gaseous MoF3(NH2), name: amidotrifluoromolybdenum
functional: G0W0@ωB97X-D3(BJ)//ωB97X-D3(BJ)
remark: not checked against measurements
binding energy of the occupied level numbered 1 from the HOMO, degenerate sets counted once: 8.8 eV
binding energy of the occupied level numbered 2 from the HOMO, degenerate sets counted once: 9.5 eV
binding energy of the occupied level numbered 3 from the HOMO, degenerate sets counted once: 11.2 eV
binding energy of the occupied level numbered 4 from the HOMO, degenerate sets counted once: 11.6 eV
binding energy of the occupied level numbered 5 from the HOMO, degenerate sets counted once: 14.2 eV
binding energy of the occupied level numbered 6 from the HOMO, degenerate sets counted once: 14.5 eV

gaseous SnH, name: tin monohydride
functional: G0W0@ωB97X-D3(BJ)//ωB97X-D3(BJ)
remark: not checked against measurements
binding energy of the occupied level numbered 1 from the HOMO, degenerate sets counted once: 7.2 eV
binding energy of the occupied level numbered 2 from the HOMO, degenerate sets counted once: 9.5 eV
binding energy of the occupied level numbered 3 from the HOMO, degenerate sets counted once: 9.8 eV
binding energy of the occupied level numbered 4 from the HOMO, degenerate sets counted once: 14.6 eV
binding energy of the occupied level numbered 5 from the HOMO, degenerate sets counted once: 15.3 eV

gaseous Al(OiPr)3, name: triisopropoxoaluminium
functional: G0W0@ωB97X-D3(BJ)//ωB97X-D3(BJ)
binding energy of the occupied level numbered 1 from the HOMO, degenerate sets counted once: 10.2 eV

gaseous Ir(OAc), name: (acetato)iridium
functional: G0W0@ωB97X-D3(BJ)//ωB97X-D3(BJ)
remark: not checked against measurements; a ground state's spin is unsure
binding energy of the occupied level numbered 1 from the HOMO, degenerate sets counted once: 7.9 eV
binding energy of the occupied level numbered 2 from the HOMO, degenerate sets counted once: 8.1 eV
binding energy of the occupied level numbered 3 from the HOMO, degenerate sets counted once: 8.3 eV
binding energy of the occupied level numbered 4 from the HOMO, degenerate sets counted once: 8.7 eV
binding energy of the occupied level numbered 5 from the HOMO, degenerate sets counted once: 9.0 eV
binding energy of the occupied level numbered 6 from the HOMO, degenerate sets counted once: 9.0 eV